Relaxed structures from a DFT study of Hf on Al's site in Al8SbAs7 (F-43m)

They can include metastable forms and reference structures, such as a clean host or a free molecule. Learned potentials proposed many of the starting structures, and made any amorphous part.

A periodic cell (Al31As28HfSb4, atomic moments summing to 0.5 μB), relaxed in r2SCAN:
64
Lattice="0 11.485 0 -11.485 0 0 0 0 11.485" pbc="T T T"
As -5.736 0.024 -0.001
As -11.46 5.748 0
Al -4.3 1.446 1.418
Al -1.424 4.319 1.419
Al -10.036 7.183 1.418
Al -7.163 10.059 1.419
Al -9.983 1.5 1.48
Al -7.225 4.257 1.482
Al -4.242 7.242 1.477
Al -1.487 9.996 1.478
As -2.854 0.028 2.842
As -11.455 8.628 2.841
As -8.604 0 2.854
As -11.482 2.88 2.854
As -5.729 2.869 2.851
As -2.864 5.747 2.859
As -8.612 5.753 2.852
As -5.736 8.619 2.858
Al -7.228 1.493 4.235
Al -9.99 4.256 4.236
Al -1.447 7.236 4.203
Al -4.247 10.037 4.203
Al -1.421 1.439 4.296
Al -4.299 4.292 4.283
Al -7.19 7.185 4.284
Al -10.045 10.061 4.296
As -11.464 0.019 5.722
Sb -5.744 0 5.733
As -8.633 2.85 5.717
As -2.865 2.866 5.719
As -5.817 5.666 5.695
Sb 0 5.739 5.734
As -8.616 8.618 5.72
As -2.77 8.713 5.654
Hf -4.284 7.194 7.137
Al -10.049 1.433 7.161
Al -4.246 1.492 7.221
Al -1.462 4.205 7.229
Al -7.218 4.266 7.162
Al -9.991 7.237 7.221
Al -7.275 10.02 7.229
Al -1.387 10.097 7.181
As -8.623 0.036 8.608
As -2.86 0.01 8.607
As -11.446 2.859 8.609
As -5.739 2.874 8.598
As -8.61 5.744 8.598
As -11.472 8.623 8.607
As -2.789 5.695 8.657
As -5.785 8.691 8.654
Al -7.168 1.443 10.046
Al -1.479 1.502 9.983
Al -4.243 4.233 9.997
Al -10.041 4.316 10.046
Al -7.249 7.239 9.995
Al -9.981 10.005 9.984
Al -1.402 7.183 10.065
Al -4.302 10.08 10.065
Sb -11.479 0.005 11.479
As -8.602 2.881 11.47
As -2.856 2.873 11.482
Sb -5.734 5.748 11.472
As -8.608 8.627 11.481
As -2.863 8.62 11.462

A periodic cell (Al63As56HfSb8, atomic moments summing to 0.6 μB), relaxed in r2SCAN:
128
Lattice="-11.485 0 11.485 0 11.485 11.485 -11.485 11.485 0" pbc="T T T"
As -2.868 2.855 0.016
As -8.624 8.615 0.013
Sb -11.485 11.482 0.004
As -2.868 0.023 2.861
As -5.738 2.872 2.868
As -0.007 2.872 2.869
As -8.613 5.747 2.868
As -2.874 5.735 2.872
As -11.466 8.616 2.862
As -5.748 8.61 2.872
As -8.615 11.475 2.868
Al -4.314 4.31 4.312
Al -7.176 7.173 4.311
Al -10.047 10.055 4.313
Al -12.916 12.925 4.313
Sb -5.742 0 5.741
As -8.615 2.871 5.747
As -2.874 2.871 5.741
As -5.743 5.742 5.743
Sb -0.006 5.739 5.745
As -8.613 8.611 5.741
As -2.873 8.611 5.749
As -14.279 8.69 5.694
As -11.46 11.511 5.736
Sb -5.744 11.479 5.745
As -8.632 14.335 5.744
Al -7.175 4.311 7.174
Al -9.991 7.237 7.239
Al -4.313 7.173 7.176
Al -7.238 9.989 7.241
Al -12.876 10.097 7.168
Al -10.052 12.919 7.178
Al -15.734 12.98 7.24
Al -12.982 15.732 7.242
As -8.64 0.032 8.622
As -11.461 2.85 8.622
As -5.748 2.872 8.615
As -8.614 5.736 8.615
As -2.873 5.747 8.618
As -11.489 8.617 8.615
As -5.738 8.611 8.617
As -0.009 8.611 8.615
As -14.351 11.484 8.617
As -8.618 11.485 8.617
As -2.874 11.476 8.615
As -5.757 14.344 8.616
As -11.482 14.352 8.617
As -8.624 17.214 8.614
As -14.282 5.654 8.673
As -17.315 8.7 8.671
Al -7.238 7.236 9.994
Al -9.991 9.989 9.998
Al -12.98 12.982 9.999
Al -15.734 15.733 9.994
Al -10.05 4.311 10.055
Al -12.894 7.172 10.072
Al -15.798 10.082 10.075
Al -4.313 10.053 10.057
Al -18.661 12.924 10.056
Al -7.179 12.909 10.057
Al -10.059 15.793 10.057
Al -12.918 18.658 10.058
As -8.614 2.873 11.486
As -11.475 5.739 11.495
As -14.359 8.609 11.476
As -8.613 8.611 11.495
As -2.874 8.611 11.485
As -17.232 11.498 11.496
Sb -11.486 11.484 11.492
As -5.745 11.482 11.489
As -14.358 14.357 11.496
As -8.615 14.354 11.482
Sb -17.229 17.226 11.489
As -11.487 17.225 11.488
Al -12.919 4.312 12.917
Al -10.053 7.173 12.92
Al -18.658 10.053 12.918
Al -7.175 10.052 12.921
Al -15.797 12.916 12.917
Al -4.314 12.918 12.916
Al -12.919 15.798 12.92
Al -10.053 18.657 12.915
Al -15.734 7.236 12.98
Al -12.982 9.987 12.979
Al -21.476 12.979 12.98
Al -9.991 12.98 12.985
Al -18.721 15.733 12.985
Al -7.236 15.735 12.976
Al -15.735 18.721 12.983
Al -12.982 21.476 12.982
As -8.624 5.744 14.355
As -11.483 8.61 14.356
As -14.358 11.485 14.354
As -8.614 11.477 14.36
As -17.227 14.338 14.35
As -11.492 14.355 14.36
As -14.362 17.221 14.362
As -17.232 20.094 14.363
Al -12.982 7.236 15.734
Al -15.734 9.989 15.734
Al -18.726 12.969 15.734
Al -7.237 12.983 15.732
Al -21.482 15.73 15.736
Al -9.989 15.735 15.732
Al -12.963 18.723 15.709
Al -15.726 21.499 15.707
Al -10.058 10.051 15.795
Al -12.917 12.909 15.795
Al -15.802 15.772 15.779
Al -18.676 18.653 15.786
As -8.62 8.61 17.223
As -11.486 11.481 17.229
As -14.356 14.345 17.219
As -17.285 17.153 17.186
Sb -11.486 17.227 17.227
Al -12.919 10.052 18.66
Al -10.057 12.919 18.656
Al -15.736 12.974 18.723
Al -12.942 15.689 18.718
Al -18.694 15.763 18.654
Al -21.482 18.719 18.724
Hf -15.787 18.678 18.683
Al -18.771 21.521 18.72
Al -12.979 12.972 21.476
Al -15.738 15.696 21.496
Al -18.752 18.713 21.49
Al -21.481 21.476 21.474
Sb -17.224 17.228 22.961

A periodic cell (Al63As56HfSb8, charge +1), relaxed in r2SCAN:
128
Lattice="-11.485 0 11.485 0 11.485 11.485 -11.485 11.485 0" pbc="T T T"
Sb 0 0 0
As -2.865 2.857 0.016
Sb -5.739 5.745 0.008
As -8.629 8.619 0.018
As -2.862 0.015 2.859
As -5.738 2.871 2.872
As -0.004 2.871 2.868
As -8.613 5.747 2.871
As -2.872 5.736 2.874
As -11.471 8.621 2.861
As -5.748 8.613 2.875
As -8.614 11.48 2.87
Al -4.314 4.312 4.312
Al -7.173 7.171 4.311
Al -10.045 10.051 4.312
Al -12.917 12.925 4.312
Sb -5.739 0.008 5.748
As -8.612 2.872 5.745
As -2.872 2.874 5.736
Sb -11.475 5.743 5.746
As -5.742 5.743 5.742
Sb -0.01 5.74 5.738
As -8.61 8.613 5.736
As -2.872 8.612 5.748
As -14.297 8.674 5.691
As -11.476 11.493 5.733
Sb -5.743 11.474 5.738
As -8.626 14.343 5.742
Al -7.172 4.312 7.17
Al -9.977 7.237 7.238
Al -4.312 7.174 7.173
Al -7.236 9.988 7.239
Al -12.878 10.093 7.199
Al -10.056 12.914 7.182
Al -15.732 12.992 7.239
Al -12.983 15.734 7.239
As -8.63 0.018 8.622
As -11.47 2.858 8.62
As -5.75 2.874 8.614
As -8.61 5.735 8.614
As -2.872 5.749 8.612
As -11.48 8.615 8.614
As -5.737 8.613 8.612
As -0.01 8.614 8.612
As -14.356 11.489 8.617
As -8.612 11.489 8.613
As -2.871 11.474 8.613
As -5.748 14.343 8.61
As -11.481 14.358 8.612
As -8.625 17.222 8.612
As -14.295 5.691 8.674
As -17.279 8.673 8.672
Al -7.236 7.239 9.987
Al -9.983 9.996 9.995
Al -12.973 12.986 9.995
Al -15.73 15.733 9.986
Al -10.047 4.311 10.051
Al -12.877 7.199 10.094
Al -15.775 10.093 10.094
Al -4.314 10.052 10.051
Al -18.659 12.924 10.053
Al -7.18 12.91 10.058
Al -10.06 15.79 10.058
Al -12.918 18.656 10.051
As -8.616 2.87 11.481
As -11.474 5.734 11.495
Sb -5.745 5.739 11.474
As -14.356 8.617 11.489
As -8.611 8.614 11.488
As -2.872 8.613 11.474
As -17.236 11.497 11.498
Sb -11.483 11.487 11.486
As -5.743 11.484 11.483
As -14.355 14.357 11.488
As -8.614 14.356 11.479
As -11.486 17.227 11.483
Al -12.92 4.311 12.923
Al -10.053 7.183 12.914
Al -18.659 10.05 12.924
Al -7.179 10.059 12.91
Al -15.787 12.918 12.915
Al -4.32 12.915 12.917
Al -12.91 15.79 12.909
Al -10.057 18.651 12.918
Al -15.731 7.239 12.991
Al -12.973 9.997 12.985
Al -21.477 12.977 12.978
Al -9.989 12.98 12.98
Al -18.72 15.733 12.97
Al -7.24 15.729 12.983
Al -15.735 18.718 12.962
Al -12.981 21.472 12.97
As -8.626 5.739 14.343
As -5.748 8.61 14.343
As -17.229 14.344 14.345
As -14.358 17.22 14.344
As -11.48 8.614 14.356
As -14.356 11.491 14.355
As -8.613 11.48 14.356
As -11.49 14.355 14.355
Al -12.982 7.241 15.732
Al -15.728 9.988 15.731
Al -18.72 12.97 15.735
Al -7.238 12.98 15.73
Al -21.484 15.733 15.735
Al -9.987 15.729 15.728
Al -12.947 18.7 15.695
Al -15.754 21.509 15.692
Al -10.059 10.059 15.789
Al -12.911 12.909 15.789
Al -15.776 15.757 15.758
Al -18.7 18.68 15.755
As -8.626 8.612 17.222
As -11.485 11.484 17.226
As -14.358 14.343 17.22
As -17.291 17.166 17.165
Al -10.054 12.918 18.648
Al -12.918 10.051 18.654
Al -15.734 12.962 18.718
Al -12.947 15.693 18.701
Al -18.698 15.757 18.68
Al -21.492 18.719 18.719
Hf -15.796 18.654 18.658
Al -18.764 21.511 18.704
Al -12.981 12.969 21.474
Al -15.753 15.692 21.508
Al -18.762 18.703 21.51
Al -21.485 21.472 21.474

A periodic cell (Al63As56HfSb8, atomic moments summing to 0.5 μB), relaxed in r2SCAN:
128
Lattice="-11.485 0 11.485 0 11.485 11.485 -11.485 11.485 0" pbc="T T T"
As -2.87 2.858 0.016
As -8.633 8.617 0.018
Sb -11.489 11.483 0.006
As -2.868 0.016 2.868
As -5.74 2.875 2.869
As -0.007 2.872 2.868
As -8.611 5.746 2.87
As -2.873 5.736 2.87
As -11.462 8.619 2.861
As -5.749 8.612 2.87
As -8.612 11.479 2.868
Al -4.313 4.311 4.31
Al -7.174 7.173 4.311
Al -10.045 10.055 4.311
Al -12.914 12.924 4.312
Sb -5.741 0 5.743
As -8.613 2.873 5.745
As -2.873 2.873 5.737
As -5.744 5.741 5.744
Sb -0.005 5.74 5.745
As -8.614 8.611 5.737
As -2.873 8.611 5.749
As -14.282 8.679 5.694
As -11.469 11.5 5.738
Sb -5.747 11.478 5.744
As -8.636 14.337 5.745
Al -7.177 4.311 7.175
Al -9.99 7.237 7.238
Al -4.312 7.173 7.177
Al -7.242 9.986 7.243
Al -12.881 10.085 7.178
Al -10.055 12.915 7.181
Al -15.734 12.984 7.238
Al -12.983 15.73 7.242
As -8.633 0.023 8.619
As -11.459 2.852 8.619
As -5.749 2.873 8.616
As -8.614 5.738 8.615
As -2.873 5.747 8.616
As -11.484 8.615 8.618
As -5.739 8.611 8.617
As -0.009 8.613 8.615
As -14.355 11.486 8.614
As -8.615 11.489 8.619
As -2.872 11.475 8.617
As -5.752 14.345 8.615
As -11.481 14.356 8.618
As -8.622 17.214 8.612
As -14.282 5.68 8.668
As -17.308 8.688 8.679
Al -7.239 7.236 9.994
Al -9.987 9.989 9.996
Al -12.98 12.982 9.995
Al -15.733 15.733 9.994
Al -10.047 4.309 10.055
Al -12.886 7.174 10.079
Al -15.789 10.078 10.074
Al -4.313 10.05 10.056
Al -18.663 12.924 10.054
Al -7.176 12.911 10.059
Al -10.058 15.793 10.058
Al -12.919 18.658 10.056
As -8.614 2.872 11.485
As -11.467 5.738 11.499
As -14.36 8.608 11.476
As -8.612 8.613 11.495
As -2.872 8.614 11.483
As -17.23 11.497 11.493
Sb -11.486 11.484 11.488
As -5.744 11.479 11.49
As -14.357 14.357 11.494
As -8.615 14.354 11.481
Sb -17.231 17.225 11.491
As -11.49 17.225 11.489
Al -12.917 4.311 12.917
Al -10.051 7.178 12.922
Al -7.175 10.05 12.923
Al -18.66 10.051 12.917
Al -15.794 12.919 12.922
Al -4.315 12.915 12.92
Al -12.919 15.795 12.922
Al -10.054 18.654 12.919
Al -15.734 7.236 12.98
Al -12.983 9.985 12.977
Al -21.476 12.98 12.981
Al -9.991 12.979 12.983
Al -18.726 15.731 12.987
Al -7.236 15.735 12.974
Al -15.734 18.722 12.981
Al -12.982 21.472 12.984
As -8.629 5.743 14.352
As -11.485 8.612 14.356
As -14.358 11.484 14.354
As -8.614 11.479 14.359
As -17.225 14.348 14.356
As -11.491 14.354 14.359
As -14.361 17.223 14.36
As -17.231 20.094 14.36
Al -12.982 7.236 15.733
Al -15.733 9.986 15.733
Al -18.726 12.974 15.735
Al -7.236 12.981 15.731
Al -21.483 15.729 15.734
Al -9.991 15.734 15.731
Al -12.955 18.723 15.704
Al -15.734 21.492 15.712
Al -10.058 10.051 15.792
Al -12.92 12.911 15.792
Al -15.795 15.779 15.787
Al -18.683 18.658 15.776
As -8.624 8.613 17.221
As -11.487 11.483 17.225
As -14.358 14.345 17.222
As -17.293 17.171 17.188
Sb -11.489 17.226 17.23
Al -12.918 10.052 18.658
Al -10.053 12.917 18.653
Al -15.735 12.971 18.724
Al -12.951 15.69 18.722
Al -18.69 15.758 18.657
Al -21.481 18.72 18.724
Hf -15.791 18.674 18.677
Al -18.764 21.51 18.716
Al -12.98 12.975 21.475
Al -15.734 15.702 21.487
Al -18.762 18.714 21.5
Al -21.483 21.476 21.475
Sb -17.222 17.229 22.958

A periodic cell (Al31As28HfSb4, charge +1), relaxed in r2SCAN:
64
Lattice="0 11.485 0 -11.485 0 0 0 0 11.485" pbc="T T T"
Sb -11.48 0.003 0.001
As -5.743 0.007 0.01
As -2.864 2.854 0.02
As -11.47 5.735 0.011
As -8.625 8.616 0.02
As -2.865 8.61 0.003
Al -4.306 1.421 1.439
Al -1.424 4.302 1.432
Al -10.055 7.172 1.439
Al -7.173 10.051 1.433
Al -9.985 1.488 1.499
Al -7.237 4.242 1.491
Al -4.245 7.23 1.494
Al -1.485 9.992 1.494
As -2.858 0.006 2.867
As -5.739 2.857 2.86
As 0 2.867 2.871
As -8.618 5.74 2.863
As -2.864 5.732 2.864
As -11.472 8.619 2.865
As -5.742 8.611 2.863
As -8.608 11.473 2.873
Al -7.237 1.488 4.248
Al -9.99 4.242 4.248
Al -1.465 7.221 4.218
Al -4.258 10.013 4.219
Al -1.423 1.426 4.308
Al -4.285 4.268 4.273
Al -7.205 7.193 4.275
Al -10.051 10.052 4.309
As -11.477 0.001 5.737
Sb -5.738 0.001 5.742
As -8.625 2.854 5.743
As -2.869 2.857 5.736
Sb -11.479 5.741 5.743
As -5.801 5.674 5.67
As -8.621 8.607 5.737
As -2.828 8.649 5.713
Al -10.054 1.421 7.173
Al -4.245 1.488 7.241
Al -1.457 4.205 7.215
Al -7.21 4.266 7.188
Hf -4.332 7.148 7.198
Al -9.989 7.229 7.24
Al -7.273 10.021 7.216
Al -1.397 10.078 7.192
As -8.62 0.013 8.621
As -11.464 2.856 8.619
As -5.746 2.862 8.614
As -8.614 5.73 8.614
As -11.478 8.614 8.615
As -2.863 11.481 8.615
As -2.795 5.686 8.675
As -5.794 8.683 8.678
Al -1.49 1.493 9.995
Al -4.258 4.205 10.025
Al -7.275 7.221 10.026
Al -9.988 9.991 9.998
Al -7.176 1.429 10.061
Al -10.049 4.301 10.06
Al -1.389 7.196 10.091
Al -4.282 10.087 10.093
As -8.612 2.866 11.482
Sb -5.738 5.74 11.483

A periodic cell (Al31As28HfSb4, charge +1), relaxed in HSE06:
64
Lattice="0 11.485 0 -11.485 0 0 0 0 11.485" pbc="T T T"
As -5.744 0.014 0.005
As -2.862 2.859 0.014
As -11.47 5.739 0.005
As -8.625 8.622 0.014
Al -4.307 1.428 1.432
Al -1.425 4.308 1.427
Al -10.056 7.177 1.432
Al -7.176 10.06 1.427
Al -9.987 1.497 1.488
Al -7.232 4.252 1.481
Al -4.246 7.238 1.484
Al -1.484 9.999 1.488
As -2.86 0.012 2.86
As -5.739 2.863 2.853
As 0 2.873 2.865
As -8.62 5.745 2.853
As -2.866 5.74 2.855
As -11.472 8.623 2.86
As -5.744 8.618 2.855
As -8.611 11.483 2.865
Al -7.235 1.492 4.243
Al -9.991 4.249 4.242
Al -1.465 7.223 4.214
Al -4.261 10.019 4.214
Al -1.424 1.431 4.301
Al -4.284 4.275 4.264
Al -7.209 7.2 4.264
Al -10.053 10.06 4.301
As -11.477 0.007 5.731
Sb -5.735 0.007 5.734
As -8.625 2.859 5.737
As -2.867 2.865 5.727
Sb -11.477 5.749 5.734
As -5.808 5.675 5.656
As -8.619 8.617 5.727
As -2.826 8.658 5.705
Al -10.055 1.428 7.169
Al -4.246 1.494 7.229
Al -1.45 4.211 7.205
Al -7.212 4.272 7.183
Hf -4.334 7.15 7.197
Al -9.99 7.238 7.229
Al -7.273 10.033 7.205
Al -1.398 10.086 7.189
As -8.621 0.02 8.614
As -2.863 0.007 8.608
As -11.463 2.862 8.614
As -5.744 2.869 8.606
As -8.616 5.74 8.606
As -11.477 8.621 8.608
As -2.785 5.683 8.677
As -5.801 8.698 8.677
Al -1.485 1.495 9.993
Al -4.259 4.21 10.023
Al -7.274 7.224 10.023
Al -9.988 9.999 9.993
Al -7.174 1.436 10.052
Al -10.048 4.309 10.052
Al -1.386 7.202 10.087
Al -4.281 10.098 10.087
Sb -11.478 0.006 11.481
As -8.609 2.875 11.473
Sb -5.735 5.748 11.477
As -2.864 8.62 11.479

A periodic cell (Al31As28HfSb4, net moment 1 μB), relaxed in HSE06:
64
Lattice="0 11.485 0 -11.485 0 0 0 0 11.485" pbc="T T T"
As -5.737 0.025 0.002
As -2.856 2.865 0.006
Al -4.302 1.442 1.419
Al -1.426 4.319 1.422
Al -10.039 7.183 1.417
Al -7.163 10.059 1.42
Al -9.983 1.5 1.482
Al -7.223 4.259 1.478
Al -4.242 7.24 1.481
Al -1.487 9.996 1.476
As -2.853 0.03 2.839
As -5.731 2.865 2.845
As -11.457 8.626 2.842
As -11.482 2.881 2.855
As -2.866 5.744 2.861
As -8.611 5.754 2.85
As -5.736 8.621 2.86
As -8.605 11.483 2.855
Al -7.228 1.493 4.234
Al -9.989 4.257 4.237
Al -1.456 7.24 4.206
Al -4.244 10.04 4.203
Al -1.421 1.441 4.295
Al -4.307 4.288 4.279
Al -7.188 7.186 4.284
Al -10.044 10.059 4.297
As -11.463 0.021 5.721
Sb -5.744 0.001 5.735
As -8.629 2.853 5.721
As -2.864 2.867 5.72
As -5.821 5.664 5.68
Sb 0 5.745 5.733
As -8.612 8.618 5.723
As -2.772 8.723 5.651
Hf -4.271 7.175 7.139
Al -10.048 1.435 7.16
Al -4.245 1.493 7.223
Al -1.458 4.21 7.226
Al -7.214 4.272 7.159
Al -9.988 7.239 7.223
Al -7.269 10.019 7.235
Al -1.39 10.1 7.172
As -8.622 0.037 8.609
As -2.862 0.008 8.607
As -11.449 2.859 8.608
As -5.742 2.874 8.599
As -8.609 5.743 8.599
As -11.476 8.625 8.602
As -5.777 8.694 8.647
As -2.784 5.675 8.678
Al -7.169 1.445 10.047
Al -1.483 1.499 9.983
Al -4.245 4.223 10.009
Al -10.042 4.316 10.045
Al -7.245 7.248 9.985
Al -9.979 10 9.982
Al -1.403 7.189 10.066
Al -4.31 10.081 10.066
Sb -11.475 0.006 11.473
As -8.604 2.882 11.471
As -11.465 5.748 11.483
Sb -5.734 5.756 11.464
As -8.607 8.624 11.483
As -2.867 8.619 11.465

A periodic cell (Al31As28HfSb4, charge -1, net moment 2 μB), relaxed in HSE06:
64
Lattice="0 11.485 0 -11.485 0 0 0 0 11.485" pbc="T T T"
As -5.738 0.021 0.013
As -2.858 2.863 0.019
As -11.463 5.746 0.013
As -8.621 8.626 0.019
Al -4.307 1.446 1.431
Al -1.431 4.309 1.435
Al -10.038 7.177 1.431
Al -7.175 10.053 1.436
Al -9.99 1.494 1.491
Al -7.235 4.249 1.482
Al -4.247 7.236 1.491
Al -1.497 9.987 1.489
As -2.861 0.033 2.844
As -11.451 8.623 2.844
As -5.738 2.866 2.853
As -0.003 2.871 2.868
As -8.618 5.746 2.853
As -2.875 5.729 2.864
As -5.754 8.609 2.864
As -8.613 11.48 2.868
Al -7.233 1.491 4.241
Al -9.992 4.251 4.241
Al -1.454 7.228 4.19
Al -4.255 10.03 4.19
Al -1.434 1.434 4.309
Al -4.327 4.29 4.302
Al -7.194 7.157 4.302
Al -10.05 10.05 4.309
As -2.753 8.73 5.604
As -11.474 0.01 5.745
As -8.62 2.864 5.726
As -2.878 2.861 5.725
As -5.78 5.704 5.71
Sb -0.012 5.734 5.747
As -8.622 8.606 5.725
Sb -5.75 11.471 5.747
Al -10.043 1.441 7.169
Al -4.249 1.49 7.237
Al -1.494 4.202 7.242
Al -7.192 4.292 7.16
Al -9.994 7.235 7.237
Hf -4.235 7.249 7.168
Al -7.282 9.989 7.242
Al -1.416 10.068 7.193
As -8.622 0.028 8.613
As -11.456 2.861 8.613
As -5.748 2.872 8.602
As -8.612 5.736 8.603
As -0.002 8.611 8.616
As -2.873 11.482 8.616
As -2.802 5.676 8.681
As -5.808 8.682 8.681
Al -1.498 1.501 9.982
Al -4.235 4.209 10.002
Al -7.275 7.248 10.002
Al -9.982 9.985 9.982
Al -7.174 1.439 10.051
Al -10.045 4.31 10.051
Al -1.425 7.167 10.07
Al -4.317 10.059 10.07
Sb 0.001 0 11.475
As -8.613 2.871 11.474
Sb -5.739 5.745 11.465
As -2.87 8.614 11.477

A periodic cell (Al31As28HfSb4, net moment 1 μB), relaxed in HSE06:
64
Lattice="0 11.485 0 -11.485 0 0 0 0 11.485" pbc="T T T"
As -5.74 0.013 0.005
As -2.865 2.872 0.004
As -11.463 5.74 0.009
As -8.627 8.623 0.016
Al -4.306 1.44 1.424
Al -1.429 4.314 1.427
Al -10.05 7.176 1.428
Al -7.169 10.052 1.429
Al -9.988 1.495 1.488
Al -7.229 4.254 1.485
Al -4.248 7.236 1.488
Al -1.491 9.992 1.483
As -2.863 0.021 2.85
As -8.626 5.746 2.85
As -11.459 8.626 2.847
As -5.735 2.868 2.858
As -0.005 2.872 2.863
As -2.867 5.742 2.866
As -5.745 8.611 2.868
As -8.607 11.482 2.863
Al -7.23 1.489 4.245
Al -9.996 4.249 4.241
Al -1.447 7.233 4.21
Al -4.248 10.02 4.212
Al -1.43 1.434 4.305
Al -4.303 4.291 4.292
Al -7.202 7.168 4.284
Al -10.048 10.057 4.302
As -11.468 0.015 5.729
As -8.634 2.851 5.729
As -2.87 2.867 5.731
As -5.821 5.661 5.685
Sb 0 5.734 5.742
As -8.621 8.614 5.726
As -2.766 8.703 5.658
Sb -5.741 11.477 5.74
Al -10.054 1.432 7.167
Al -4.249 1.49 7.23
Al -1.471 4.212 7.241
Al -7.212 4.266 7.165
Al -9.994 7.233 7.23
Hf -4.319 7.214 7.151
Al -7.279 10.021 7.232
Al -1.388 10.086 7.179
As -8.63 0.029 8.614
As -2.864 0.001 8.609
As -11.454 2.858 8.615
As -5.744 2.87 8.605
As -8.614 5.736 8.607
As -11.48 8.616 8.615
As -2.796 5.705 8.652
As -5.82 8.695 8.693
Al -1.489 1.499 9.989
Al -4.24 4.235 9.99
Al -7.27 7.232 10.023
Al -9.99 9.996 9.991
Al -7.171 1.436 10.051
Al -10.044 4.309 10.054
Al -1.406 7.167 10.074
Al -4.298 10.076 10.075
Sb -11.483 0.004 11.48
As -8.606 2.873 11.477
Sb -5.732 5.744 11.472
As -2.868 8.611 11.473

A periodic cell (Al31As28HfSb4, charge -3), relaxed in HSE06 with forces of up to 0.12 eV/Å left:
64
Lattice="0 11.485 0 -11.485 0 0 0 0 11.485" pbc="T T T"
As -5.735 0 0.007
As -2.857 2.862 0.02
As 0 5.748 0.006
As -8.622 8.626 0.019
Al -4.317 1.447 1.419
Al -1.449 4.293 1.44
Al -10.039 7.167 1.419
Al -7.19 10.034 1.439
Al -9.992 1.491 1.494
Al -7.245 4.24 1.458
Al -4.245 7.238 1.498
Al -1.515 9.97 1.494
As -2.874 0.034 2.839
As -5.734 2.883 2.835
As -8.601 5.752 2.835
As -11.449 8.611 2.838
As -0.014 2.862 2.868
As -2.9 5.701 2.865
As -5.782 8.582 2.864
As -8.62 11.469 2.867
Al -7.242 1.505 4.214
Al -9.98 4.243 4.213
Al -1.475 7.207 4.162
Al -4.279 10.007 4.163
Al -1.451 1.422 4.315
Al -10.061 10.033 4.315
Al -4.357 4.289 4.35
Al -7.192 7.127 4.35
As -2.72 8.763 5.549
As -8.634 2.852 5.703
As -2.882 2.856 5.717
Sb -0.003 5.732 5.737
As -8.627 8.602 5.717
Sb -5.753 11.482 5.737
As -5.755 5.728 5.791
As -0.015 11.469 5.758
Al -7.213 4.269 7.145
Hf -4.164 7.323 7.144
Al -10.053 1.433 7.155
Al -4.242 1.5 7.245
Al -1.511 4.186 7.227
Al -9.983 7.241 7.245
Al -7.299 9.974 7.226
Al -1.454 10.029 7.226
As -8.619 0.035 8.603
As -11.45 2.868 8.603
As -5.763 2.863 8.594
As -8.619 5.719 8.593
As -2.819 5.667 8.64
As -0.006 8.594 8.624
As -5.817 8.669 8.64
As -2.889 11.477 8.624
Al -1.519 1.516 9.963
Al -4.226 4.182 9.974
Al -7.301 7.258 9.973
Al -9.968 9.964 9.963
Al -7.183 1.432 10.059
Al -10.052 4.301 10.059
Al -1.469 7.162 10.055
Al -4.322 10.015 10.056
Sb -5.731 5.753 11.437
As -8.62 2.864 11.467
As -2.872 8.612 11.479
Sb -0.006 11.477 11.457

A periodic cell (Al31As28HfSb4, charge -3, net moment 2 μB), relaxed in HSE06:
64
Lattice="0 11.485 0 -11.485 0 0 0 0 11.485" pbc="T T T"
As -5.748 0.008 0.005
As -2.862 2.854 0.014
As -11.476 5.736 0.005
As -8.63 8.622 0.014
Al -4.31 1.444 1.429
Al -1.446 4.286 1.44
Al -10.04 7.174 1.429
Al -7.198 10.038 1.44
Al -9.997 1.487 1.493
Al -7.244 4.24 1.485
Al -4.248 7.235 1.491
Al -1.516 9.968 1.506
As -2.878 0.034 2.841
As -11.45 8.606 2.84
As -5.738 2.863 2.85
As -0.011 2.859 2.869
As -8.621 5.746 2.85
As -2.887 5.711 2.851
As -5.772 8.597 2.851
As -8.625 11.472 2.869
Al -7.251 1.495 4.231
Al -9.989 4.233 4.23
Al -1.466 7.201 4.167
Al -4.283 10.018 4.167
Al -1.45 1.422 4.31
Al -4.337 4.293 4.314
Al -7.191 7.147 4.314
Al -10.062 10.034 4.31
As -2.705 8.779 5.52
As -8.625 2.859 5.729
As -2.874 2.866 5.723
As -5.777 5.707 5.724
Sb -0.012 5.726 5.74
As -8.618 8.61 5.723
Sb -5.758 11.472 5.74
As -0.008 11.476 5.756
Hf -4.171 7.313 7.075
Al -10.051 1.433 7.168
Al -4.247 1.495 7.241
Al -7.19 4.293 7.171
Al -9.988 7.236 7.241
Al -1.452 10.032 7.223
Al -1.515 4.219 7.266
Al -7.266 9.97 7.266
As -8.628 0.026 8.603
As -11.458 2.857 8.603
As -5.753 2.868 8.6
As -8.616 5.731 8.599
As -0.009 8.593 8.616
As -2.891 11.475 8.616
As -2.853 5.696 8.659
As -5.788 8.631 8.659
Al -7.185 1.433 10.039
Al -1.517 1.502 9.966
Al -4.23 4.208 9.982
Al -10.051 4.299 10.039
Al -1.46 7.151 10.046
Al -7.276 7.254 9.982
Al -9.981 9.967 9.966
Al -4.333 10.024 10.046
As -8.62 2.864 11.465
Sb -5.744 5.74 11.454
As -2.873 8.611 11.467
Sb -0.013 11.471 11.465
